ordered ReS0.5Se1.5 [P-3m1]
functional: PBE+D3(BJ)
lowest zone-center optical phonon frequency (negative if imaginary): 16.89 cm⁻¹

4H-ZnS
functional: LDA
lowest zone-center optical phonon frequency (negative if imaginary): 49.59 cm⁻¹

LuNbS4 [I-4m2]
functional: MACE-MPA-0 (machine-learned potential)
lowest zone-center optical phonon frequency (negative if imaginary): -172.3 cm⁻¹

Na3Ta2NbO9 [P-3m1]
functional: SevenNet-l3i5 (machine-learned potential)
lowest zone-center optical phonon frequency (negative if imaginary): -107.5 cm⁻¹

CoNiF4 [P21/c]
functional: SevenNet-l3i5 (machine-learned potential)
lowest zone-center optical phonon frequency (negative if imaginary): 73.22 cm⁻¹

Pb3SSeTe [I4mm]
functional: PET-OMat-S (machine-learned potential)
lowest zone-center optical phonon frequency (negative if imaginary): -51.10 cm⁻¹

TiNiSi2 [P4/mmm]
functional: PET-OMat-S (machine-learned potential)
lowest zone-center optical phonon frequency (negative if imaginary): 84.29 cm⁻¹

Zn4SnSe5 [I4/mmm]
functional: PET-OMat-S (machine-learned potential)
lowest zone-center optical phonon frequency (negative if imaginary): -83.89 cm⁻¹

cubic LaAlO3 [Pm-3m]
functional: PBEsol
lowest zone-center optical phonon frequency (negative if imaginary): 147.8 cm⁻¹

anatase-type ZrO2 [I41/amd], biaxially strained by +1.5% in the (001) plane
functional: PBEsol
lowest zone-center optical phonon frequency (negative if imaginary): 136.6 cm⁻¹
mean high-frequency relative permittivity: 4.494
direction-averaged n(0): 2.120
refractive index difference ne − no: -0.043
experimental value: unstrained ZrO2 (baddeleyite, P21/c): size of the birefringence 0.07 (single crystal, at 589 nm); unstrained ZrO2 (phase not stated): electronic permittivity 4.8 (refractive index squared), refractive index 2.1 (at 633 nm)

GeSe, isolated sheet, isotropic in-plane strain of -1%
functional: PBEsol
lowest zone-center optical phonon frequency (negative if imaginary): 70.26 cm⁻¹

trigonal Te [P3121]
functional: r2SCAN
remark: doubtful: it relaxed to a cell whose proportions differ from the given one's by over 8%
lowest zone-center optical phonon frequency (negative if imaginary): 82.40 cm⁻¹